DFT results

With r²SCAN, we obtain for Er2FeC4 (Ibam) a compression modulus of 161 GPa. With r²SCAN, we obtain for hexagonal Zn2PdSr2P3 (P63/mmc) a compression modulus of 75 GPa. With r2SCAN+rVV10, we obtain for orthorhombic Ba4TeSe3 (Pmmm) a compression modulus of 38 GPa. With r²SCAN, we obtain for monoclinic RuSnSe (P21/c) a compression modulus of 111 GPa. Calculations on WFeB (Pnma) with r²SCAN yield a compression modulus of 286 GPa. With r²SCAN, we obtain for tetragonal Cd4MgO5 (I4/m) a compression modulus of 149 GPa. With r²SCAN, we obtain for trigonal ZrLaSbO6 (P312) a compression modulus of 137 GPa. Calculations on tetragonal Ta4SeS (P4mm) with r2SCAN+rVV10 yield a compression modulus of 92 GPa. With r2SCAN+U, we obtain for monoclinic RhCoF6 (C2) a compression modulus of 70 GPa. With r²SCAN, we obtain for orthorhombic SnNi2As (Pmmn) a compression modulus of 138 GPa. Calculations on monoclinic FeCuSe4 (P2/m) with r²SCAN yield a compression modulus of 67 GPa. Calculations on tetragonal AlIn2As3 (I-4m2) with r2SCAN+rVV10 yield a compression modulus of 66 GPa.